compound & space group & case & method & remark & result \\
\hline
NiAs-type CoS(10-10) surface & No. 194 & t$_{film}$ = 11.4 Å & PBEsol & - & density of states within about 0.2 eV of the Fermi level 0.807 states/eV per atom \\
Sr$_{2}$Au(001) surface & No. 58 & t$_{film}$ = 9.0 Å & optB88-vdW & - & density of states within about 0.2 eV of the Fermi level 0.727 states/eV per atom \\
Y$_{2}$PTe(11-20) surface & No. 166 & t$_{film}$ = 6.1 Å & LDA & doubtful & density of states within about 0.2 eV of the Fermi level 0.485 states/eV per atom \\
Nb3Al2 & P4/mbm & (100) surface, 17.4 Å film & LDA & - & density of states within about 0.2 eV of the Fermi level 0.651 states/eV per atom \\
Pd$_{2}$P(311) surface & No. 225 & t$_{film}$ = 8.5 Å & rev-vdW-DF2 & - & density of states within about 0.2 eV of the Fermi level 0.683 states/eV per atom \\
FeIrPt6 & I4/mmm & (100) surface, 7.7 Å film & PBEsol & - & density of states within about 0.2 eV of the Fermi level 1.164 states/eV per atom; spin polarisation near the Fermi level 13.06 %; largest spin moment on one atom 3.261 μB \\
TiMoAl$_{2}$(010) surface & No. 44 & t$_{film}$ = 6.3 Å & r2SCAN+D3(BJ)-ATM & doubtful: the average over energy may be far from the value at the Fermi level itself, and can even change the other way & density of states within about 0.2 eV of the Fermi level 0.706 states/eV per atom \\
YNiAu(001) surface & No. 14 & t$_{film}$ = 10.3 Å & r2SCAN+rVV10 & - & density of states within about 0.2 eV of the Fermi level 0.633 states/eV per atom \\